Simulation summary

hybrid DFT (HSE06) gives a freestanding sheet of VNi3Te8 in C2/m, No. 12 (thickness 1 layer) (remark: doubtful: this k-mesh is coarse for a metal) an E_vac − E_F of 4.96 eV.